Calculations on orthorhombic Sn5La2 [Cmmm] with r2SCAN+rVV10 yield a modulus of rigidity (G) of 33 GPa and an elastic modulus of 84 GPa.

Calculations on the (0 0 1) monoclinic Pt3NiSi4 surface [P21/m] (non-spin-polarized) with r²SCAN yield a work function φ of 4.95 eV.

With spin-polarised G0W0@r2SCAN (with r2SCAN+U's spin-orbit coupling added), we obtain for rhombohedral NiGeO3 [R-3] (start: r²SCAN) a r2SCAN+G0W0 band gap with SOC of 4.23 eV, a CBM spin splitting (G0W0+SOC, r²SCAN starting point) of 0.00 eV and an onset of unoccupied d states measured from the conduction band bottom (G0W0+SOC, r2SCAN starting point) of 0.82 eV.

Calculations on rhombohedral tetraaluminium tricarbide [R-3m] with Meep, on r2SCAN with the gap of HSE06 yield a wire-grid ER (193 nm) of 29.6 dB and a wire grid polariser transmission at 193 nm of 29 %.

With r2SCAN+rVV10, we obtain for tetragonal ZnHf2 [I4/mmm] a modulus of rigidity (G) of 67 GPa and an elastic modulus of 170 GPa.

With r2SCAN+rVV10, we obtain for rhombohedral Ga2SrBr6 [R3] a crystal density of 3.89 g/cm^3, an energy relative to competing phases of 16 meV per atom and a cohesive energy of 3.23 eV per atom.

Calculations on orthorhombic Sn2CaO3 [Pnma] with r²SCAN yield a calculated electronic band gap of 1.27 eV.

With r2SCAN, with independent particles, we obtain for orthorhombic Bi3Pb3Ca2 [Pmmm] a film extinction coefficient at 365 nm of 2.83 and a 365 nm refractive index (RI) of the film of 1.29.

With r2SCAN with independent particles and HSE06's gap, where absorption reaches 1 per μm, we obtain for PbZr3O4F6 [Fm-3m] (remark: by direct transitions alone, 0.90 eV above the indirect gap) a photon energy at which the absorption coefficient reaches 1 μm⁻¹ of 5.00 eV.

Calculations on orthorhombic BeZr3N [Cmcm] with r²SCAN yield a modulus of rigidity (G) of 88 GPa and an elastic modulus of 217 GPa.

Calculations on In2O(PO4) [P-1] with r2SCAN's bands fitted to HSE06's (with spin-orbit coupling) yield an electronic band gap used (HSE06 hybrid functional, spin-orbit effects included) of 3.45 eV.

In the lab, CuAlTe2 (I-42d) shows a thermal conductivity of 0.0325 W/(cm K) (chalcopyrite). Calculations on chalcopyrite copper aluminium ditelluride (temperature: 300) with HSE06 yield a maximum directional lattice thermal conductivity κ_lat at room temperature (BTE with HSE06 force constants) of 8.47 W m-1 K-1, an average isotopically pure lattice thermal conductivity at room temperature (BTE, HSE06) of 8.53 W m-1 K-1, a four-phonon scattering rate normalized to the total rate for heat-carrying phonons at room temperature (BTE at the HSE06 level) of 16.2 %, a Λ at κ_cum/κL = 0.5 (HSE06 phonon BTE, 300 K) of 137.4 nm, a κL along a at room temperature (HSE06, BTE) of 8.33 W m-1 K-1 and a lattice thermal conductivity κb at room temperature from HSE06 BTE calculations of 8.33 W m-1 K-1.